| formula | system | functional | remark | free energy of adsorption with harmonic vibrational contributions at 200 °C and 10 Pa [eV] | free energy of adsorption with harmonic vibrational contributions at 300 °C and 10 Pa [eV] | free energy of adsorption with harmonic vibrational contributions at 400 °C and 10 Pa [eV] |
|---|---|---|---|---|---|---|
| Ni(Me-amd)2 adsorbed on Al-terminated NiAl(100) | Me-amd: N,N'-dimethylacetamidinate | RPBE//rev-vdW-DF2 | the same calculation in rev-vdW-DF2 missed its lab check on binding energies; some starts fell apart, so it may be short-lived | -1.75 | -1.36 | -0.97 |
| AlH3(ads) on Ni2Al3(10-11) with Al termination | - | optB88-vdW//rev-vdW-DF2 | the same calculation in rev-vdW-DF2 missed its lab check on binding energies | -1.04 | -0.78 | -0.53 |